Computed values

crystal	system	functional	remark	QCC C_Q for Zn-67 [MHz]	quadrupolar asymmetry
amorphous InGaZnO4	Zn atom (bonded to 4 O; 3.99 Å from the defect) at an O vacancy (charge +2; the missing O was bonded to 2 Ga and 1 Zn; nearest metals Zn at 1.6 Å, Ga at 2.3 Å, Ga at 2.3 Å, Ga at 2.6 Å and Ga at 3.2 Å)	DFT-r2SCAN	such values missed their lab check; a learned potential made the glass	23.1	0.38
amorphous 3:1:1 indium-gallium-zinc oxide	Zn atom (bonded to 4 O; 3.30 Å from the defect) at an O vacancy (charge +2; the missing O was bonded to 2 In, 1 Ga and 1 Zn; nearest metals Zn at 2.1 Å, In at 2.4 Å, Ga at 2.5 Å, In at 2.7 Å and Zn at 3.3 Å)	DFT-r2SCAN	such values missed their lab check; a learned potential made the glass; includes a lasting rearrangement of the glass	19.7	0.72